Computed values

[r²SCAN] O atom occupying a grain-boundary interstice in hcp Ru, asymmetric 70° boundary, (10 -6 -4 1)/(8 -6 -2 -9), position 71 in the MLIP stability order of 137 sites (most stable = 1), coverage of 0.99 solute atoms per nm² (remark: not checked against measurements): energy change on moving the solute from its most stable site in bulk Ru to this site (negative if bound) = -1.10 eV